According to DFT (r2SCAN), polar orthorhombic Hf$_{0.5}$Zr$_{0.5}$O$_2$ (space group 29) with cation-site Gd at 6.25% and compensating O vacancies on 1.56% of the O sublattice ((111) thin film, in-plane biaxial strain -2%, one Hf$_{15}$Zr$_{15}$Gd$_2$O$_{63}$ quasirandom supercell, homogeneous ferroelectric switching along the Pbcm path in which O²⁻ penetrates the cation planes) (remark: not checked against measurements) has a transition-state energy for polarization switching, relative to the initial polar state of 141.3 meV per formula unit, a ΔE(reversed − initial), same dopant site occupancy of 10.2 meV per formula unit and a ferroelectric polarization P$_s$ along c, half of the total reversal 2P_s of 66.0 μC/cm2.

At the HSE06 on r²SCAN+rVV10 geometries level, polar orthorhombic ZrO$_2$ (space group 29) with cation-site Ca at 3.12% and compensating O vacancies on 1.56% of the O sublattice ((001) layer under equibiaxial strain of +2%, one Zr$_{31}$CaO$_{63}$ special quasi-random cell, domain-wall-free switching with interchange of spacer and polar sublayers) (remark: not checked against measurements; the path passes a structure below both polar states; may be too low, as this method's own top may lie elsewhere) shows a transition-state energy for polarization switching, relative to the initial polar state of 7.9 meV per formula unit.

According to r²SCAN+rVV10, scandium-doped wurtzite AlN (29.2% of cation sites) (no applied stress, one quasirandom Al$_{34}$Sc$_{14}$N$_{48}$ supercell, single-domain homogeneous reversal by way of the h-BN-type structure) (remark: not checked against measurements) has a transition-state energy for polarization switching, relative to the initial polar state of 102.2 meV per formula unit and a ΔE(reversed − initial), same dopant site occupancy of 2.4 meV per formula unit.

According to DFT (PBEsol), polar orthorhombic HfO$_2$ (space group 29) with cation-site Al at 6.25% and compensating O vacancies on 1.56% of the O sublattice ((111) layer under equibiaxial strain of -1%, one Hf$_{30}$Al$_2$O$_{63}$ special quasi-random cell, domain-wall-free switching with interchange of spacer and polar sublayers) (remark: not checked against measurements; another path to the same state is lower) has a transition-state energy for polarization switching, relative to the initial polar state of 51.4 meV per formula unit.